Formula, Symmetry, Method, Remark, Enthalpy of mixing ΔH_mix from the Fmm2 end members Cs₂SnBr₃I₃ and Rb₂SnBr₃I₃ [meV per atom]
CsRbSnBr₃I₃, C2, GGA-PBE, doubtful: it includes the strain energy of another functional's geometry, 0.667